Calculated properties

α-cristobalite SiO2(101) with 4.9 single silanols per nm², etch step (*O)3HfF + HF(g) + H2O(g) → (*O)2HfF2···*OH + H2O(g) (HF adding across the Hf-O back bond, with H2O as the proton's relay; Hf in place of the reacting Si atom), 1.63 nm² cell by HSE06-D3(BJ)//r²SCAN+rVV10 with a ωB97M-V cluster correction (remark: not checked against measurements; a better way to the gas may need less) => desorption energy E_des of the volatile product 0.80 eV